Simulation summary

At the PBEsol on rescaled r2SCAN geometries level, a free-standing 0.18 nm thick (111) film of Mo (Im-3m) (2 atomic layers, 300 K, current along [10-1]) (remark: not checked against measurements) shows a ballistic Landauer conductance per unit width at μ − EF = -0.2 eV of 0.0001 G₀/nm, a ballistic Landauer conductance per unit width at μ − EF = -0.1 eV of 0.000 G₀/nm, a ballistic Landauer conductance per unit width at μ − EF = +0.1 eV of 0.000 G₀/nm and a ballistic Landauer conductance per unit width at μ − EF = +0.2 eV of 0.0001 G₀/nm.
According to HSE06 hybrid DFT, Bi adsorbed on free-standing monolayer 1T-SnS₂ (remark: depends on the cell's size; not checked against measurements) has a binding energy of the free neutral atom to the sheet (positive if bound) of 0.56 eV.
According to ωB97M-V//PBE0-D3(BJ), gaseous Mn(dmae)2 (dmae: 2-dimethylaminoethoxo) has an energy of the quartet relative to the sextet of 59.9 kJ/mol.
At the RPBE level, a single Ru adatom at an A step (with a square microfacet), with Zn in every third site of its edge, of Ru(0001) (remark: the adatom is metastable, as it's lower once it enters or rearranges the surface; the added element's arrangement is assumed) shows a step-foot site energy referenced to the terrace of -0.954 eV.
At the LAK + Boltzmann transport level, RuSi(110) (CsCl structure type) with a single N atom adsorbed per surface supercell (surface unit cell of area 96 Å²) (remark: the same calculation in r2SCAN missed its lab check on pure metals; a wider cell would probably scatter more) shows a 1 − p, with p the Fuchs specularity parameter (0 for specular reflection) of 0.441, an excess resistivity × film thickness per surface, thick-film limit, mean over current directions of 14.26 μΩ cm nm, a resistivity increase due to surface scattering times film thickness, per surface, for thick films carrying current along [001] of 9.91 μΩ cm nm, a resistivity increase due to surface scattering times film thickness, per surface, for thick films carrying current along [11̄0] of 18.70 μΩ cm nm, a cross section for diffuse scattering per defect of 14.4 Å² and an added resistivity × thickness versus the clean surface, scaled to one defect per nm² of 4.66 μΩ cm nm.
According to rev-vdW-DF2, SiHI3 adsorbed on Si-terminated ZrSi2(021) (axes c < a < b) (remark: this method missed its lab check; some starts fell apart, so it may be short-lived) has an Ead (negative = bound) of -0.82 eV and a formation energy (gas-phase references: HI, SiH₄, H₂) of -2.83 eV.
At the r2SCAN+rVV10//rev-vdW-DF2 level, solid W(C11H11)(allyl)(CO)2 (C11H11 has SMILES Cc1ccc(C)[c-]2cccc12) (molecular crystal, SG P21/c, 4 f.u./primitive cell, hypothetical packing modeled on the Mo analog) (remark: the same calculation in rev-vdW-DF2 missed its lab check on differences between like compounds) shows an E_sub (no ZPE or thermal corrections) of 127.7 kJ mol⁻¹ and a ΔH_sub(298 K) estimated as ΔE_static − 2RT of 122.8 kJ mol⁻¹.
According to r2SCAN+rVV10, the etch step (*Ge)(*GeH)(*Si)SiF + HF(g) → (*Ge)(*Si)SiF2 + *GeH2 (HF breaking the Si-Ge dimer bond) on Si0.5Ge0.5(100)-(2×1), with one H on each dimer atom (at a site where one Si atom starts bonded to F at 1.61, Si at 2.36, Ge at 2.39, Ge at 2.45 Å, 1.22 nm² cell) (remark: one random arrangement of the alloy) has a zero-point energy correction to the activation barrier, relative to the adsorbed state of -0.08 eV, a difference in zero-point vibrational energy between the transition state and the separated reactants of -0.01 eV, a zero-point energy correction to the pre-reaction adsorption energy of 0.07 eV and a zero-point vibrational energy correction to the reaction energy, separated reactants to product of 0.03 eV.
According to B2GP-PLYP-D3(BJ)//ωB97X-D3(BJ), the gas-phase dissociative electron attachment e⁻ + InMe(AsH3) → In(AsH3) + CH3⁻ (remark: not checked against measurements) has a thermochemical reaction threshold ΔE(0 K) of 2.28 eV.
According to a collision-limit estimate on ωB97M-V//PBE0-D3(BJ), the gas-phase reaction Bi(NMe2)3 → Bi(NMe2)2 + NMe2 (remark: not checked against measurements) has a log₁₀ of the upper-bound high-pressure-limit rate coefficient in s⁻¹ at 200 °C of -0.2, a log₁₀ of the upper-bound high-pressure-limit rate coefficient in s⁻¹ at 300 °C of 3.4 and a log₁₀ of the upper-bound high-pressure-limit rate coefficient in s⁻¹ at 400 °C of 5.8.
According to r2SCAN meta-GGA, the vacancy–Zr complex (V_{O}–Zr_{Hf}) in monoclinic hafnium(IV) oxide (P2₁/c) (O site in a shell of 3 Hf, mean radius 2.08 Å, charge states +2 and +1 with net moments of 0 μB and 1 μB respectively) (remark: such energies were too low in their lab check) has a vertical PL energy, conduction band electron captured by the defect at q = +2 of 0.68 eV and a vertical photoionisation energy for electron release from charge state +1 of 2.95 eV.
According to RPBE//rev-vdW-DF2, the surface reaction AlH₃Cl* + TiCl₃* → TiHCl₃* + AlH₂Cl* on the Al-terminated γ-TiAl(110) surface (remark: this method puts whole depositions too far uphill; a bond is so stretched that an adsorbate may be little more than its pieces; may include the slab's own magnetism) has a ΔrE for separately adsorbed species of -0.19 eV.
According to DFT-LDA, P42/nmc tetragonal HfO₂ containing 25% cerium on the metal sites (zero external stress, random alloy modelled by one Hf₂₄Ce₈O₆₄ SQS) (remark: the same calculation in r2SCAN+rVV10 missed its lab check; the tetragonal cell is distorted, and is tetragonal only on average) has an energy difference from the polar Pca2_1 phase, E − E(Pca2_1) of -0.5 meV per formula unit.
At the transition-state theory on HSE06-D3(BJ)//r2SCAN+rVV10 level, the reaction O-H* + HfCp(OMe)3 → O-Hf(OMe)3* + CpH (HfCp(OMe)3 = (cyclopentadienyl)trimethoxohafnium) on methylated amorphous SiO2 (a model of SiOCH), with 2.8 Si-CH3 and 1.4 OH per nm² (1.45 nm² cell, gas at 10 Pa) (remark: r2SCAN+rVV10 missed its lab check on sticking probabilities; one patch of a glass that a learned potential made; the slab may have a lower form; with estimated vibrations) shows a log10 of the site-normalized net reaction rate in s⁻¹ at 150 °C, with competing channels neglected of -3.7, a log10 of the site-normalized net reaction rate in s⁻¹ at 250 °C, with competing channels neglected of -3.9, a log10 of the site-normalized net reaction rate in s⁻¹ at 350 °C, with competing channels neglected of -4.0 and a log10 of the site-normalized net reaction rate in s⁻¹ at 450 °C, with competing channels neglected of -4.1.
According to HSE06 on r2SCAN geometries, an O atom (bonded to 1 Ga and 2 Zn; 3.06 Å from the defect) at an O vacancy (charge +2; the missing O was bonded to 1 Ga and 3 Zn; nearest metals Zn at 1.8 Å, Ga at 2.0 Å, Zn at 2.8 Å, Zn at 2.8 Å and In at 3.5 Å) in InGaZnO₄ (amorphous, low density, 5.24 g/cm³) (remark: such values missed their lab check; a learned potential made the glass; includes a lasting rearrangement of the glass) has a C_Q (e²qQ/h) of ¹⁷O of 4.92 MHz.
According to HSE06 on r2SCAN geometries, a Ga atom (bonded to 4 O; 3.09 Å from the defect) at an O vacancy (charge +2; the missing O was bonded to 2 In and 2 Zn; nearest metals Zn at 2.2 Å, Zn at 2.7 Å, In at 2.9 Å, Ga at 3.1 Å and Ga at 3.1 Å) in amorphous In-Ga-Zn-O (In:Ga:Zn = 3:1:1) (remark: such values missed their lab check; a learned potential made the glass) has a ⁷¹Ga C_Q of 7.9 MHz.